Simulation summary

DFT-LDA predicts that tin monosulfide (P2_1/m, #11) (at the lattice parameters of SnSe) has a mean electron effective mass of 0.21 m_e. When unstrained SnS (Pnma) is measured, the electron mass is 0.45 m_e (density-of-states, approximate).

SCAN gives RbMgBiCl6 (P312) a median energy of the optical transitions of 8.666 eV.

DFT (PBEsol) gives In6N4PAs (P3m1, #156) (biaxially strained by +1% in the (0001) plane) a volume of 19.0 Å³/atom.

OFR2 gives UPt2In (I4/mmm) (+1% biaxial strain in the (001) plane) a density of states within about 0.4 eV of the Fermi level of 1.205 states/eV per atom and a largest spin moment on one atom of 1.851 μB.